First-principles data

r2SCAN+rVV10 gives an excess electron self-trapped as a small polaron in monoclinic Cu2Ga2Te3S (C2) (remark: no self-trapped carrier was found) a stabilisation energy of the self-trapped state of 0.00 eV.
DFT (r2SCAN) predicts that a self-trapped hole (STH) in monoclinic AgGeSbO5 (C2/c) has a stabilisation energy of the self-trapped state of 0.65 eV, a height of the level above the top of the valence band of 1.42 eV, a lattice deformation energy of 0.77 eV and an activation energy for hopping of 0.26 eV.